Simulation summary

| Crystal | Case | Method | Remark | Result |
|---|---|---|---|---|
| TiN (100), bare | reaction Cu(dmap)2 → Cu(dmap)* + dmap* (Cu(dmap)2 = bis(1-dimethylamino-2-propoxo)copper), 1.78 nm² cell, gas at 10 Pa | transition-state theory on rev-vdW-DF2//r²SCAN+rVV10 | this method missed its lab check on sticking probabilities; a higher saddle may lie on the way; a lower path may exist; a structure isn't fully relaxed; the adsorbed molecule has a nearly broken bond; the product can fall back, so it assumes a further step that takes 1 s | log10(net TOF / s⁻¹) at 150 °C, without competing reactions -2.1; log10(net TOF / s⁻¹) at 250 °C, without competing reactions -1.6; log10(net TOF / s⁻¹) at 350 °C, without competing reactions -1.3; log10(net TOF / s⁻¹) at 450 °C, without competing reactions -1.1 |
| α-cristobalite SiO2(101) with 4.9 single silanols per nm² | reaction O-[C3H9Si]* + MoCl5 → O-MoCl4* + [C3H9Si]Cl at a full inhibitor layer of (dimethylamino)trimethylsilane (bound by SiMe3(NMe2) + H* → SiC3H9* + C2H7N; 2.5 per nm²), 1.63 nm² cell, gas at 10 Pa | transition-state theory on HSE06-D3(BJ)//r²SCAN+rVV10 | not checked against measurements; a higher saddle may lie on the way; with estimated vibrations | log10(net TOF / s⁻¹) at 250 °C, without competing reactions -27.2; log10(net TOF / s⁻¹) at 400 °C, without competing reactions -21.6; log10(net TOF / s⁻¹) at 550 °C, without competing reactions -18.0 |
| amorphous HfO₂ surface bearing 6.7 OH groups per nm² | reaction O-H* + Hf(MeCp)2Me(OMe) → O-Hf(MeCp)2Me* + MeOH (Hf(MeCp)2Me(OMe) = methoxo(methyl)bis(methylcyclopentadienyl)hafnium) at a full inhibitor layer of ethanol (bound by EtOH + OH* → C2H5O* + H2O; 5.9 per nm²), less one molecule per cell,, 1.19 nm² cell, gas at 10 Pa | transition-state theory on r²SCAN+rVV10 | not checked against measurements; a spectator ligand has slipped on or left its metal; one patch of a glass that a learned potential made; with estimated vibrations | log10(net TOF / s⁻¹) at 150 °C, without competing reactions -27.1; log10(net TOF / s⁻¹) at 250 °C, without competing reactions -22.7; log10(net TOF / s⁻¹) at 350 °C, without competing reactions -19.7 |
| bare tungsten(110) | reaction C4H11O3Si* + H2 → Si(nBu)(OH)3 + H* at a full inhibitor layer of butyltrihydroxysilane (bound by Si(nBu)(OH)3 → SiC4H11O3* + ½ H2; 5.4 per nm²), 1.48 nm² cell, gas at 10 Pa | transition-state theory on rev-vdW-DF2//r²SCAN+rVV10 | r2SCAN+rVV10 missed its lab check on layers' densities and losses; a higher saddle may lie on the way; may be too slow, as its settled product isn't used | log10(net TOF / s⁻¹) at 150 °C, without competing reactions -15.4; log10(net TOF / s⁻¹) at 250 °C, without competing reactions -11.9; log10(net TOF / s⁻¹) at 350 °C, without competing reactions -9.5; log10(net TOF / s⁻¹) at 450 °C, without competing reactions -7.8 |
| bare ruthenium(0001) | reaction Ru(tmm)(CO)3 → Ru(tmm)(CO)2* + CO* (Ru(tmm)(CO)3 = tricarbonyl(trimethylenemethane)ruthenium) at a full inhibitor layer of diethyl disulfide (bound by Et2S2 → 2 C2H5S*; 2.5 per nm²), less one molecule per cell,, 1.57 nm² cell, gas at 10 Pa | transition-state theory on optB88-vdW//r²SCAN+rVV10 | not checked against measurements; from a constrained structure, not a true saddle; the inhibitors move aside, over an unknown barrier; with estimated vibrations | log10(net TOF / s⁻¹) at 150 °C, without competing reactions 4.2; log10(net TOF / s⁻¹) at 250 °C, without competing reactions 4.2; log10(net TOF / s⁻¹) at 350 °C, without competing reactions 4.1 |
| bare copper(111) | reaction Ta(NtBu)(NMe2)3 → Ta(NtBu)(NMe2)2* + NMe2* (Ta(NtBu)(NMe2)3 = (tert-butylimido)tris(dimethylamido)tantalum) at a full inhibitor layer of butanethiol (bound by BuSH → C4H9S* + ½ H2; 6.1 per nm²), less one molecule per cell,, 1.48 nm² cell, gas at 10 Pa | transition-state theory on r²SCAN+rVV10 | not checked against measurements; a product has no bond to the surface, and might desorb; a surface atom is drawn up, over an unknown barrier; an inhibitor lifts off the surface, over an unknown barrier; an unconfirmed saddle; includes a rearrangement of the surface; the inhibitors move aside, over an unknown barrier; the product can fall back, so it assumes a further step that takes 1 s; with estimated vibrations | log10(net TOF / s⁻¹) at 150 °C, without competing reactions -37.8; log10(net TOF / s⁻¹) at 250 °C, without competing reactions -33.7; log10(net TOF / s⁻¹) at 350 °C, without competing reactions -30.8 |